Computed values

1. 4H-SiC (P63mc), Y replacing Si, most stable geometry for each charge state: r²SCAN (remark: the spin is unsure; not checked against measurements) lowest principal value of the elastic dipole (positive if it expands the crystal) (charge +1, Fermi level at the valence band top) 13.1 eV, middle principal value of the elastic dipole (positive if it expands the crystal) (charge +1, Fermi level at the valence band top) 22.9 eV, highest principal value of the elastic dipole (positive if it expands the crystal) (charge +1, Fermi level at the valence band top) 23.1 eV
2. monoclinic HfO2 (P21/c), vacancy of O, in its lowest form at each charge: HSE (remark: not checked against measurements) lowest principal value of the elastic dipole (positive if it expands the crystal) (charge +2, Fermi level at the valence band top) -5.3 eV, middle principal value of the elastic dipole (positive if it expands the crystal) (charge +2, Fermi level at the valence band top) 3.1 eV, highest principal value of the elastic dipole (positive if it expands the crystal) (charge +2, Fermi level at the valence band top) 5.5 eV